First-principles data

LaScW2N6 [C2/c], O on N's site / the study of a defect in HSE06 (with r2SCAN's lattice and size correction) / O donor level below the conduction band minimum (HSE06): 0.52 eV / HSE06 energy separation between the deepest defect level and the nearest band edge: 0.52 eV
SrZrW2N6 [C2/c], O on N's site / a hydrogen-like model (on r2SCAN's band mass) (remark: a hydrogen-like estimate) / O donor level below the conduction band minimum (HSE06): 0.03 eV / HSE06 energy separation between the deepest defect level and the nearest band edge: 0.03 eV
Ca2PCl [Fd-3m], O on P's site / a hydrogen-like model (on r2SCAN's band mass) (remark: a hydrogen-like estimate) / O donor level below the conduction band minimum (HSE06): 0.04 eV / HSE06 energy separation between the deepest defect level and the nearest band edge: 0.04 eV